Compound  Space group  Theory  Result
YMnInTe3  Pnma  r²SCAN+rVV10  distance between the nearest manganese and tellurium atoms 2.69 Å; distance between the nearest yttrium and tellurium atoms 3.07 Å; distance between the nearest indium and tellurium atoms 3.46 Å
Ti10PdSb5  I422  r²SCAN  distance between the nearest palladium and antimony atoms 2.63 Å; dNN(Ti–Ti) 2.63 Å; distance between the nearest titanium and antimony atoms 2.76 Å
TiAl5  P6322  r²SCAN  dNN(Al–Al) 2.81 Å; distance between the nearest titanium and aluminum atoms 2.81 Å
LaCu4Sb3  P4/mmm  r²SCAN  distance between the nearest copper and antimony atoms 2.59 Å; distance between the nearest lanthanum and copper atoms 3.49 Å
Ca7Rh20B14  Fmmm  r²SCAN  distance between the nearest rhodium and boron atoms 2.12 Å; distance between the nearest calcium and boron atoms 2.92 Å; dNN(Ca–Ca) 2.94 Å
Ag2NiRhF8  P2/m  r²SCAN+U  distance between the nearest nickel and fluorine atoms 1.92 Å; distance between the nearest rhodium and fluorine atoms 1.96 Å; distance between the nearest silver and fluorine atoms 2.23 Å
Ba6SrCa5  C2/m  r²SCAN  distance between the nearest barium and calcium atoms 4.21 Å; distance between the nearest strontium and calcium atoms 4.29 Å
TaMnB2  Pnma  r²SCAN  dNN(B–B) 1.81 Å; distance between the nearest manganese and boron atoms 2.09 Å; distance between the nearest tantalum and boron atoms 2.41 Å